{"compound": "Ca2Pt6Si3", "space_group": "P31m", "method": "HISS", "density of states within about 0.4 eV of the Fermi level [states/eV per atom]": 0.279}
{"compound": "Zr3Ti2N5", "space_group": "C2/m", "method": "HSE03", "density of states within about 0.4 eV of the Fermi level [states/eV per atom]": 0.320}
{"compound": "WMo2O8", "system": "neutral tungsten antisite on the molybdenum site in a sheet, 33-atom cell", "method": "DFT-HSE06", "density of states within about 0.4 eV of the Fermi level [states/eV per atom]": 0.191}
{"compound": "SiSn", "space_group": "Imm2", "system": "neutral silicon-site vacancy (site 1 of 5), 30-atom cell, Sn-rich", "method": "DFT-PBEsol", "defect formation energy [eV]": 1.83}
{"compound": "ZrPtCuAl(110)", "space_group": "F-43m", "system": "8.9 Å film", "method": "DFT-PBEsol", "density of states within about 0.2 eV of the Fermi level [states/eV per atom]": 0.530}
{"compound": "Ta3Ni", "space_group": "Pm-3n", "system": "substitutional iron on the nickel site, 1 in 8", "method": "DFT (LDA)", "remark": "doubtful: it includes the strain energy of another functional's geometry", "substitution energy [eV]": -0.23}
{"compound": "Ba2Ca2PBiO", "space_group": "I4mm", "system": "neutral Ca interstitial, 35-atom cell", "method": "DFT-r2SCAN", "largest shift of a host atom [Å]": 0.554}
{"compound": "Ni2TeSe3", "system": "2D slab", "method": "r²SCAN+rVV10", "work function [eV]": 4.92}
{"compound": "RuCo4Ni", "space_group": "Amm2", "method": "vdW-DF2", "net moment [μB/atom]": 1.02}
{"compound": "La4SbAs2Te", "space_group": "P2/m", "system": "Se substituting for Te, 1 in 4", "method": "DFT-PBEsol", "substitution energy [eV]": -0.67}
{"compound": "ErCoC", "space_group": "P42/mmc", "method": "DFT-PBEsol", "volume [Å³/atom]": 14.3}
{"compound": "SrMn2C2(100)", "space_group": "I4/mmm", "system": "7.1 Å film", "method": "optB88-vdW", "remark": "doubtful", "work function [eV]": 3.49}
{"compound": "ScPt3Al2(10-10)", "space_group": "P6_3/mmc", "system": "7.4 Å film", "method": "r²SCAN+SOC", "calculated band gap [eV]": 0.00}
{"compound": "In3Ga4As7", "space_group": "P1", "system": "neutral gallium antisite on the indium site (site 1 of 3), 28-atom cell, from the pure elements", "method": "N12", "remark": "doubtful: it includes the strain energy of another functional's geometry", "defect formation energy [eV]": -0.31}
{"compound": "Li4SrAs2", "space_group": "R-3m", "method": "DFT (LDA)", "energy of formation [eV/atom]": -0.91}
{"compound": "In2Ga5As2Sb5", "space_group": "Imm2", "system": "neutral gallium-site vacancy (site 2 of 3), 28-atom cell, from the pure elements", "method": "WC", "remark": "doubtful: it includes the strain energy of another functional's geometry", "defect formation energy [eV]": 2.37}